DFT results

At the r²SCAN+rVV10 level, the reaction Te(C2H5)2(g) → TeC2H5* + C2H5* (dissociative adsorption; TeC2H5 goes to the Ga atom and C2H5 to the P atom) at two bonded surface atoms (bare Ga and bare P) on bare GaP (110) surface (1.25 nm² supercell) (remark: charges from the smooth valence density) shows an effective Bader charge at the TS geometry of the P atom taking part in the reaction of -0.74 e, an effective Bader charge at the TS geometry of the Ga atom taking part in the reaction of 0.79 e, an effective Bader charge at the TS geometry of the Te atom taking part in the reaction of 0.04 e and an effective Bader charge at the TS geometry of the C atom taking part in the reaction of -0.10 e.